We ran LAK on r2SCAN geometries on an O atom (neighbours Zn at 1.85 Å (which has 3 O), Zn at 1.91 Å (4 O), In at 2.17 Å (5 O); 2.7 Å from the defect) with the most spin in its sphere at interstitial H (charge 0; as H on metal; nearest metals Zn at 1.7 Å, Ga at 2.0 Å, Zn at 3.3 Å, Zn at 3.7 Å and In at 3.7 Å) in low-density amorphous InGaZnO4 (4.75 g/cm³) (remark: a learned potential made the glass; the structure isn't a minimum in HSE06; this form is never the stable one in HSE06) and found that its one-third of the trace of the ¹⁷O hyperfine tensor is -46.0 MHz, its ¹⁷O hyperfine tensor eigenvalue closest to zero is -6.0 MHz, its intermediate-magnitude principal component of the oxygen-17 hyperfine interaction is -6.0 MHz and its ¹⁷O hyperfine principal value (largest in magnitude) is -126 MHz. When the elementary step Al(CH3)Cl2* → AlCl2* + CH3* on NiAl(110) with mixed Al/Ni termination is calculated with RPBE//rev-vdW-DF2 (remark: this method puts whole depositions too far uphill), the ΔE_rxn (species adsorbed separately) is 0.55 eV. When the gas-phase dissociative electron attachment e⁻ + Zr(OMe) → Zr⁻ + OCH3 is calculated with CCSD(T)//ωB97X-D3(BJ) (remark: not checked against measurements; an atom's spin-orbit lowering may be too small), the thermochemical threshold Eth(0 K) is 4.63 eV. We ran ωB97M-V//ωB97X-D3(BJ) on gaseous SiH2ClSiH2 (remark: not checked against measurements) and found that its AEA is 2.25 eV. We ran r2SCAN+rVV10 on tBuOH adsorbed on hydroxylated anatase TiO2(001), with 4.7 terminal OH per nm² (coverage 0.78 per nm², intact) (remark: the real surface's reconstruction is left out) and found that its Q_Bader(adsorbate), net is 0.06 e and its vacuum level shift upon adsorption is -0.39 eV. When an S atom (in OS; bonded to O, and to 2 Ru of the surface) of reacted SOCl2 (split into OS (on Ru) and 2 × Cl (on Ru)) on Ru(0001)-(2×2) with 0.25 ML of O in hcp sites (surface concentration Γ = 0.99 nm⁻²) is calculated with PBEsol ΔSCF on r2SCAN+rVV10 geometries (remark: not checked against measurements; other products may be lower), the ΔBE(S 2p3/2) vs. S bonded to O and 2 Cl in SOCl2(g) (adsorbate-free surface work function added) is -5.84 eV. When a t-Hf0.5Zr0.5O2 (101) slab in vacuum (P42/nmc, 5 cation layers) (orientation referred to a 3.6 Å × 3.6 Å × 5.2 Å cell, cation planes alternately Hf and Zr, 4 surface O replaced 1:1 with NH per 45 Å² on each face) is calculated with r2SCAN+rVV10 (remark: the same calculation in HSE06 missed its lab check; sensitive to the arrangement of H; the k-mesh can miss a band edge), the ionisation energy from the bulk band edge (face with the higher vacuum level) is 6.02 eV and the E_vac − E_VBM(bulk) on the side with the lower vacuum level is 5.96 eV. When adsorbed layer of Cl atoms on Rh(211) (slab area 1.07 × 10⁻¹⁴ cm² per cell) is calculated with optB88-vdW//rev-vdW-DF2, the adsorbate formation energy averaged over the layer, 0.9 nm⁻², with the chemical potential set by Cl2(g) is -2.47 eV, the adsorbate formation energy averaged over the layer, 3.7 nm⁻², with the chemical potential set by Cl2(g) is -2.32 eV, the adsorbate formation energy averaged over the layer, 5.6 nm⁻², with the chemical potential set by Cl2(g) is -2.19 eV, the adsorbate formation energy averaged over the layer, 7.5 nm⁻², with the chemical potential set by Cl2(g) is -2.04 eV and the adsorbate formation energy averaged over the layer, 9.4 nm⁻², with the chemical potential set by Cl2(g) is -1.80 eV. When the aqueous species Co(CH3O3S)(H2O)5⁺ (octahedral, quartet, ligand bound by 1 sulfuryl O; ligand, in any protonation state: methanesulfonate) is calculated with ωB97M-V/SMD//B3LYP-D4 with no outer waters, the Wiberg bond order from Co to the ligand's sulfuryl O is 0.17 and the Co–O(water) Wiberg bond order is 0.16. We ran r2SCAN ΔSCF on HSE06 geometries on a Si atom (bonded to 3 O at 1.60 to 1.77 Å and 1 Si at 2.35 Å; 2.5 Å from the defect's centre; 0.6 Å into the amorphous SiO2 from the interface) at a Si dangling bond (backed by three O) (charge +1; 1.5 Å into the amorphous SiO2 from the interface) in a stack of Si(001) with an overlayer of SiO2 (model 2) (remark: atoms' shifts narrowly missed their lab check; one small model of the interface; the frozen core made Si's shifts 12% too large in test molecules; includes this model's interface dipole) and found that its ΔBE(Si 2p) vs. the interior mean of defect-free Si is 3.81 eV. We ran B2GP-PLYP-D3(BJ)//ωB97X-D3(BJ) on the gas-phase dissociation ReMe3 → ReMe2 + CH3 (remark: not checked against measurements) and found that its dissociation energy at 0 K is 2.62 eV. We ran rev-vdW-DF2 on HCOO on Mo(321) (slab area 1.11 × 10⁻¹⁴ cm² per cell) and found that its adlayer energy of formation normalized per adsorbate, 0.9 adsorbates per nm², reference gases H2O, CH4 and H2 is -0.43 eV, its adlayer energy of formation normalized per adsorbate, 2.7 adsorbates per nm², reference gases H2O, CH4 and H2 is -0.47 eV, its adlayer energy of formation normalized per adsorbate, 3.6 adsorbates per nm², reference gases H2O, CH4 and H2 is -0.37 eV, its adlayer energy of formation normalized per adsorbate, 5.4 adsorbates per nm², reference gases H2O, CH4 and H2 is -0.20 eV, its adlayer energy of formation normalized per adsorbate, 8.1 adsorbates per nm², reference gases H2O, CH4 and H2 is 0.17 eV and its adlayer energy of formation normalized per adsorbate, 9.0 adsorbates per nm², reference gases H2O, CH4 and H2 is 0.36 eV.